First-principles data

| Formula | Space group | Functional | Result |
|---|---|---|---|
| AlHO3Sr2 | I4mm, no. 107 | DFT-r2SCAN | largest coupling of a longitudinal thickness vibration 16.0 %; largest longitudinal piezoelectric strain coefficient 13.4 pC/N; largest longitudinal piezoelectric stress coefficient 1.52 C/m²; largest transverse coefficient e31,f of a clamped film 0.70 C/m²; largest longitudinal piezoelectric voltage coefficient 124.1 mV m/N; largest harvesting figure e31,f²/ε 4.8 GPa |
| LiGeBr3 | P63 | r²SCAN+rVV10 | largest coupling of a longitudinal thickness vibration 30.1 %; largest longitudinal piezoelectric strain coefficient 35.1 pC/N; largest longitudinal piezoelectric stress coefficient 1.01 C/m²; largest transverse coefficient e31,f of a clamped film 0.28 C/m²; largest longitudinal piezoelectric voltage coefficient 250.0 mV m/N; largest harvesting figure e31,f²/ε 0.6 GPa |
| lithium thiophosphate (Li3PS4) | Cm, no. 8 | DFT-r2SCAN | largest coupling of a longitudinal thickness vibration 5.7 %; largest longitudinal piezoelectric strain coefficient 15.2 pC/N; largest longitudinal piezoelectric stress coefficient 0.49 C/m²; largest transverse coefficient e31,f of a clamped film 0.60 C/m²; largest longitudinal piezoelectric voltage coefficient 187.3 mV m/N; largest harvesting figure e31,f²/ε 4.8 GPa |
| sodium tantalum oxide NaTaO2 | R3m, no. 160 | DFT-r2SCAN | largest coupling of a longitudinal thickness vibration 0.5 %; largest longitudinal piezoelectric strain coefficient 1.8 pC/N; largest longitudinal piezoelectric stress coefficient 0.42 C/m²; largest transverse coefficient e31,f of a clamped film 0.31 C/m²; largest longitudinal piezoelectric voltage coefficient 19.6 mV m/N; largest harvesting figure e31,f²/ε 1.0 GPa |
| beta-lithium phosphate | - | DFT-r2SCAN | largest coupling of a longitudinal thickness vibration 5.3 %; largest longitudinal piezoelectric strain coefficient 6.1 pC/N; largest longitudinal piezoelectric stress coefficient 0.64 C/m²; largest transverse coefficient e31,f of a clamped film 0.52 C/m²; largest longitudinal piezoelectric voltage coefficient 108.0 mV m/N; largest harvesting figure e31,f²/ε 5.1 GPa |
| potassium peroxide (K2O2) | P-62m, no. 189 | DFT-r2SCAN | largest coupling of a longitudinal thickness vibration 1.0 %; largest longitudinal piezoelectric strain coefficient 6.0 pC/N; largest longitudinal piezoelectric stress coefficient 0.17 C/m²; largest transverse coefficient e31,f of a clamped film 0.26 C/m²; largest longitudinal piezoelectric voltage coefficient 115.0 mV m/N; largest harvesting figure e31,f²/ε 1.3 GPa |
| AlBNa2S4 | C2, no. 5 | r²SCAN+rVV10 | largest coupling of a longitudinal thickness vibration 7.9 %; largest longitudinal piezoelectric stress coefficient 0.74 C/m²; largest transverse coefficient e31,f of a clamped film 2.18 C/m²; largest harvesting figure e31,f²/ε 41.5 GPa |
| lutetium carbodiimide (Lu2(CN2)3) | R32, no. 155 | DFT-r2SCAN | largest coupling of a longitudinal thickness vibration 0.0 %; largest longitudinal piezoelectric strain coefficient 1.0 pC/N; largest longitudinal piezoelectric stress coefficient 0.03 C/m²; largest longitudinal piezoelectric voltage coefficient 23.1 mV m/N; hydrostatic piezoelectric coefficient 0.0 pC/N; largest piezoelectric shear coefficient 2.3 pC/N |
| LiInS2 | Pna21 | DFT-r2SCAN | largest coupling of a longitudinal thickness vibration 2.7 %; largest longitudinal piezoelectric strain coefficient 7.8 pC/N; largest longitudinal piezoelectric stress coefficient 0.37 C/m²; largest transverse coefficient e31,f of a clamped film 0.33 C/m²; largest longitudinal piezoelectric voltage coefficient 105.0 mV m/N; largest harvesting figure e31,f²/ε 1.5 GPa |
| lithium fluoride (LiF) | R3m, no. 160 | DFT-r2SCAN | largest coupling of a longitudinal thickness vibration 18.2 %; largest longitudinal piezoelectric strain coefficient 19.2 pC/N; largest longitudinal piezoelectric stress coefficient 0.85 C/m²; largest transverse coefficient e31,f of a clamped film 0.81 C/m²; largest longitudinal piezoelectric voltage coefficient 307.6 mV m/N; largest harvesting figure e31,f²/ε 13.6 GPa |
| Li5BaF7 | P31c | DFT-r2SCAN | largest coupling of a longitudinal thickness vibration 7.2 %; largest longitudinal piezoelectric strain coefficient 14.6 pC/N; largest longitudinal piezoelectric stress coefficient 1.03 C/m²; largest transverse coefficient e31,f of a clamped film 0.86 C/m²; largest longitudinal piezoelectric voltage coefficient 118.7 mV m/N; largest harvesting figure e31,f²/ε 6.6 GPa |
| F2MoO4Zn2 | C2, no. 5 | r²SCAN+rVV10 | largest coupling of a longitudinal thickness vibration 5.7 %; largest longitudinal piezoelectric strain coefficient 8.3 pC/N; largest longitudinal piezoelectric stress coefficient 1.35 C/m²; largest longitudinal piezoelectric voltage coefficient 56.9 mV m/N; hydrostatic piezoelectric coefficient 4.2 pC/N; largest piezoelectric shear coefficient 17.9 pC/N |